Within PBEsol on r2SCAN+rVV10 geometries, a (111)-oriented rock-salt MgO/ZnO superlattice (repeat unit of 3 + 1 cation layers, cell fully relaxed in R-3m, pseudocubic a, b, c from shortest to longest) (remark: not checked against measurements) is found to have a mean Z*aa(Mg) of 2.03 e, an avg. Mg Born effective charge (BEC, bb component) of 2.03 e, an average Born effective charge of Mg along the c axis of 2.03 e, a mean Z*aa(Zn) of 2.14 e, an avg. Zn Born effective charge (BEC, bb component) of 2.14 e and an average Born effective charge of Zn along the c axis of 2.14 e.